{"formula": "Si0.5Ge0.5(100)-(2×1) with one H per dimer atom, at an adsorbed HF amount of 3.3 nm⁻²", "case": "1.23 nm² cell", "xc": "r2SCAN+rVV10", "remark": "a rebuilt layer, which a real surface needn't reach; one random arrangement of the alloy", "mean Bader charge before the modification (surface Si bonded to 1 H of the added atoms) [e]": 0.46, "mean Bader charge after the modification (surface Si bonded to 1 H of the added atoms) [e]": 1.17, "mean length of the intact back bonds to Ge, Si before the modification (surface Si bonded to 1 H of the added atoms) [Å]": 2.383, "mean length of the intact back bonds to Ge, Si after the modification (surface Si bonded to 1 H of the added atoms) [Å]": 2.361}
{"formula": "CH3O(ads) on Mo(110)", "case": "1.12 nm² cell", "xc": "rev-vdW-DF2", "remark": "the surface itself rearranges; at best metastable in rev-vdW-DF2; a forced packing, past saturation", "work function (13.4 per nm²) [eV]": 2.97, "mean Bader charge per adsorbate (13.4 per nm²) [e]": -0.59}
{"formula": "substitutional Sb on the S site in freestanding 1T-HfS2 monolayer", "xc": "rev-vdW-DF2", "remark": "such values missed their lab check", "transition level above valence band (+2/+1) [eV]": 0.19, "transition level below conduction band (+2/+1) [eV]": 1.03, "transition level relative to the vacuum level (+2/+1) [eV]": -6.33, "transition level above valence band (+1/0) [eV]": 0.60, "transition level below conduction band (+1/0) [eV]": 0.62, "transition level relative to the vacuum level (+1/0) [eV]": -5.92}
{"formula": "W(NtBu)2(NMe2)2 adsorbed on a free monolayer of h-BN", "case": "coverage 0.74 per nm², intact", "xc": "ωB97M-V//r2SCAN+rVV10", "remark": "not checked against measurements", "adsorption energy (negative if bound) [eV]": -0.94}
{"formula": "gas-phase dissociative electron attachment e⁻ + TiCpCl → TiCl + Cp⁻", "xc": "PBE0-D3(BJ)//ωB97X-D3(BJ)", "remark": "not checked against measurements", "thermochemical threshold energy at 0 K [eV]": 2.79}
{"formula": "H interstitial in amorphous In-Ga-Zn-O (In:Ga:Zn = 1:2:1)", "case": "171-atom sample no. 3", "xc": "HSE06 + transition-state theory with r2SCAN prefactors", "remark": "a learned potential made the glass; the activation energy is too high, to judge by measurements", "activation energy of the defect's diffusivity (charge +1, 100 to 400 °C) [eV]": 1.27, "log10 of the diffusivity's Arrhenius prefactor in cm²/s (charge +1, 100 to 400 °C)": -1.0}
{"formula": "SiCl3OCH(CH2N(CH3)2)(CH3) adsorbate on Ni–Si-terminated NiSi(111)", "xc": "r2SCAN+rVV10//rev-vdW-DF2", "remark": "the same calculation in rev-vdW-DF2 missed its lab check", "adsorption energy (negative if bound) [eV]": -1.71, "formation energy (against CH4(g), NH3(g), H2O(g), SiH4(g), HCl(g) and H2(g)) [eV]": -0.17}
{"formula": "InP (indium phosphide)", "case": "Sb substitutional on In (SbIn), charge +2, no free-carrier scattering, 1e20 defects/cm³", "xc": "HSE06 (partly with r2SCAN force constants) + T-matrix and Boltzmann transport", "remark": "the same calculation in r2SCAN missed its lab check on dopants that give free carriers; the defect's scattering is probably a little low", "mean phonon-defect scattering rate from the force-constant change alone (0.5 THz) [ns⁻¹]": 0.0060, "mean phonon-defect scattering rate from the force-constant change alone (1 THz) [ns⁻¹]": 0.12, "mean phonon-defect scattering rate from the force-constant change alone (1.5 THz) [ns⁻¹]": 2.5, "mean phonon-defect scattering rate from the force-constant change alone (2 THz) [ns⁻¹]": 38, "mean phonon-defect scattering rate from the force-constant change alone (3 THz) [ns⁻¹]": 44}
{"formula": "Mo(CO)6 on β-Si3N4(0001) with surface coverages of 6.0 NH2/nm² and 6.0 NH/nm²", "case": "coverage 0.67 per nm², intact", "xc": "r2SCAN+rVV10", "deformation energy of the surface [eV]": 0.01, "deformation energy of the adsorbate [eV]": 0.01, "interaction energy of the deformed adsorbate and surface [eV]": -0.45, "nonlocal dispersion term of the adsorption energy [eV]": -0.32}
{"formula": "[Cu(NO3)2(H2O)2]- in aqueous media", "case": "tetrahedral, singlet, ligand bound by 2 O; ligand, in any protonation state: nitrate", "xc": "B3LYP-D4/C-PCM with no outer waters", "bond length from Cu to the ligand's O [Å]": 2.114, "bond length from Cu to water [Å]": 2.145}
{"formula": "CuAl2", "sg": "I4/mcm", "case": "(301) surface, outer planes as cut: Al/Al/Cu/Al at depths of 0.0/0.1/0.5/0.9 Å, axes: 6.0 × 6.0 × 4.9 Å", "xc": "r2SCAN+rVV10//rev-vdW-DF2", "remark": "not checked against measurements", "work function [eV]": 4.2}
{"formula": "Ga,Sc-codoped m-ZrO2 (P21/c), 6.25% Ga and 6.25% Sc per cation site, compensating V_O on 3.12% of O sites", "case": "stress-free, one quasi-random Zr28Ga2Sc2O62 cell", "xc": "r2SCAN+rVV10", "remark": "not checked against measurements; the polar phase is strongly distorted", "energy relative to the polar Pca21 phase [meV per formula unit]": -29.4}
{"formula": "MgO (magnesium oxide)", "sg": "Fm-3m", "case": "cleavage along the (100) plane, cut between atomic planes 2.10 Å apart, with Mg and O outermost on both sides", "xc": "r2SCAN", "remark": "on a k-mesh that may miss the band edges", "calculated band gap (at a rigid opening of 0.15 Å) [eV]": 5.61, "calculated band gap (at a rigid opening of 0.3 Å) [eV]": 5.46, "calculated band gap (at a rigid opening of 0.38 Å) [eV]": 5.36, "calculated band gap (at a rigid opening of 0.45 Å) [eV]": 5.27, "calculated band gap (at a rigid opening of 0.6 Å) [eV]": 5.06, "calculated band gap (at a rigid opening of 0.8 Å) [eV]": 4.76}
{"formula": "AlN (aluminum nitride)", "sg": "P63mc", "case": "periodically ordered alloy containing 1 Cd_Al per 8 Al lattice sites, wurtzite structure, neutral Al7CdN8 cell of symmetry P3m1, in tension along [0001], other stresses relaxed", "xc": "RPBE", "true tensile stress (at 12.2% tensile strain) [GPa]": 27.6, "true tensile stress (at 12.5% tensile strain) [GPa]": 27.7, "true tensile stress (at 12.8% tensile strain) [GPa]": 27.2}
{"formula": "hydroxylated (101) face of α-cristobalite SiO2 with 4.9 OH nm⁻² present as single silanols", "case": "band of the O-H stretch of weakly hydrogen-bonded OH bonded to Si (the higher in wavenumber of 2 such; one mode per cell) at the reacting site before the step Hf-O-H* + ZrCl4 → Hf-O-ZrCl3* + HCl (earlier: HfCl4 binds at O-H and loses Cl as HCl, then H2O replaces the grafted group's Cl with OH, releasing HCl (three times)), 1.6 nm² cell", "xc": "rev-vdW-DF2", "remark": "not checked against measurements", "infrared intensity (per cell, field normal to the surface) [km/mol]": 14}
{"formula": "conversion of the ring species cyclo[CH2CH2CH2CH2CH2]* to cyclo[CH2CH2CH2CH2CH]* with release of H* onto Ru(10-15)", "xc": "RPBE//rev-vdW-DF2", "remark": "the reactant is unbound in this method, so this means little", "activation barrier from the adsorbed reactant [eV]": 0.40}
{"formula": "isolated slab with 8 metal-atom layers built from bulk ferroelectric Pca21 HfO2 in the (110) orientation", "case": "polar axis c, with 1 H2O taken up on each face per 36 Å² cell", "xc": "r2SCAN+rVV10", "remark": "not checked against measurements; sensitive to the arrangement of H; the k-mesh can miss a band edge", "ionisation energy (mean of both faces) [eV]": 6.29, "electron affinity (mean of both faces) [eV]": 1.58, "calculated band gap (counting any surface states) [eV]": 4.7}
{"formula": "BCl2 on hydroxylated α-Al2O3(0001) with 15.3 bridging OH per nm²", "case": "coverage 0.73 per nm², intact", "xc": "r2SCAN+rVV10", "shortest bond from adsorbate B to surface O [Å]": 1.48, "shortest hydrogen bond (O-H···Cl, from the surface's H to the acceptor) [Å]": 2.14, "largest change in B-Cl bond length on adsorption [Å]": 0.143}
{"formula": "gaseous Mo(NH2O)(OH)Br2", "xc": "ωB97M-V//ωB97X-D3(BJ)", "ground-state spin multiplicity": 3}
{"formula": "lone Li atom on a substrate-free pristine 1T-TiS2 single layer", "xc": "RPBE on r2SCAN+rVV10 geometries", "remark": "the same calculation in r2SCAN+rVV10 missed its lab check", "binding energy (at its deepest site, against the free atom, positive if bound) [eV]": 3.17, "energy relative to the free atom (at the transition state for passing through) [eV]": -0.30}
{"formula": "Aurivillius-phase Ta2Bi2SrO9", "sg": "Cmc21", "case": "Ca substitutional on Sr (CaSr)", "xc": "r2SCAN", "remark": "this charge state isn't settled", "distance from the Ca atom to its nearest neighbour, O (charge +2) [Å]": 2.33, "displacement of the Ca atom from the lattice site (charge +2) [Å]": 0.30, "distance from the Ca atom to its nearest neighbour, O (charge +1) [Å]": 2.44, "displacement of the Ca atom from the lattice site (charge +1) [Å]": 0.15}
{"formula": "WRh3", "sg": "P63/mmc", "case": "r2SCAN structure", "xc": "r2SCAN with spin–orbit coupling + Boltzmann transport with a constant mean free path", "remark": "the same calculation in r2SCAN missed its lab check", "ordinary weak-field Hall coefficient at 295 K (negative if electron-like) (field along a) [×10⁻¹⁰ m³/C]": 0.618, "ordinary weak-field Hall coefficient at 295 K (negative if electron-like) (field along c) [×10⁻¹⁰ m³/C]": 2.62, "ordinary weak-field Hall coefficient at 295 K (negative if electron-like) (averaged over directions) [×10⁻¹⁰ m³/C]": 1.29}
{"formula": "Y2Ni2Ga", "sg": "Immm", "case": "r2SCAN structure, axes a < b < c", "xc": "r2SCAN", "ballistic conductance per area (across the (111) plane) [×10¹⁵ S/m²]": 0.550}
{"formula": "polar orthorhombic (Pca21) ZrO2 with Ga on 12.5% of the cation sites and F on 6.25% of the anion sites", "case": "stress-free, one quasi-random Zr28Ga4O60F4 cell, single domain, axis 1 the long one and 3 along the polarization as counted from fluorite", "xc": "HSE06", "remark": "not checked against measurements; uncertain, as one strain is very soft", "piezoelectric constant d31 [pm/V]": 11.8, "piezoelectric constant d32 [pm/V]": 3.6, "piezoelectric constant d15 [pm/V]": 57.9, "piezoelectric constant d24 [pm/V]": 20.0}
{"formula": "third transition state in the aqueous cleavage of the Si-Si bond of SiHF2-SiH3 (a cluster model of silicon) by OH⁻", "case": "3 further explicit waters, etchant at 1 mol/L, associative path; at this point: 2 H transfers", "xc": "ωB97M-V/SMD//B3LYP-D4", "intrinsic atomic orbital charge on the central Si [e]": 1.77, "intrinsic atomic orbital charge on the leaving Si [e]": -0.26}
{"formula": "loss of one H atom from adsorbed AlHI to the surface, forming AlI* and H*, on Al-terminated Al3Ta(110)", "xc": "harmonic transition-state theory on optB88-vdW//rev-vdW-DF2", "remark": "the same calculation in rev-vdW-DF2 missed its lab check on barriers", "log10 of the forward rate constant in s⁻¹ (200 °C)": 7.4, "log10 of the forward rate constant in s⁻¹ (300 °C)": 8.4, "log10 of the forward rate constant in s⁻¹ (400 °C)": 9.2}
{"formula": "interstitial B at the coincidence interface of Si-terminated NiSi2(111) with Ti-terminated TiN(111)", "case": "one solute atom per 0.88 nm², matched at 7:12 surface cells, rotated by 10.9°, TiN strained by -2.8% and -2.8%", "xc": "RPBE", "remark": "not checked against measurements; an idealized interface, with no sites tried inside the TiN", "segregation energy from an interstitial site in bulk NiSi2 (negative if bound) (most stable site) [eV]": -2.90}
{"formula": "reaction Ir(C2H4)2(Cp)* → Ir(C2H4)(Cp)* + C2H4* on Al/Ir-terminated IrAl(110)", "xc": "rev-vdW-DF2", "remark": "this method missed its lab check; only an estimate, as no saddle converged", "activation barrier from the adsorbed reactant [eV]": 2.06, "energy of the transition state relative to the gas-phase reactant [eV]": 1.39}
{"formula": "gaseous RuF3Cl", "case": "name: chlorotrifluororuthenium", "xc": "CCSD(T)//ωB97X-D3(BJ)", "remark": "not checked against measurements", "anion vertical detachment energy [eV]": 4.70}
{"formula": "bare C54-TiSi2(001)", "case": "reaction [C4H9O3P]* + Ru(tmm)(CO)3 → [C4H9O3P]Ru(tmm)(CO)2* + CO (Ru(tmm)(CO)3 = tricarbonyl(trimethylenemethane)ruthenium) at a full inhibitor layer of butylphosphonic acid (bound by BuPO3H2 → PC4H10O3* + H*; 3.8 per nm²), 1.57 nm² cell", "xc": "r2SCAN+rVV10", "remark": "the slab has a lower form", "reacting Ru-O distance at the transition state [Å]": 3.14, "reacting Ru-C distance at the transition state [Å]": 3.15}
{"formula": "interstitial O in a stack of orthorhombic Hf0.5Zr0.5O2 between W(001) electrodes with 6.0 more O per nm²", "case": "in the electrode's outer plane at interface 2, 7.5×10¹³ per cm²", "xc": "LAK", "remark": "one site in one model; includes a wider rearrangement of the stack; not checked against measurements", "formation energy at the electrode's Fermi level (against O2 molecules) [eV]": -2.90}
{"formula": "gas-phase ion-pair formation e⁻ + Si(NMe2)(OH) → Si(OH)⁺ + NMe2⁻ + e⁻", "xc": "r2SCAN-D4//ωB97X-D3(BJ)", "remark": "not checked against measurements", "thermochemical threshold energy at 0 K [eV]": 10.19}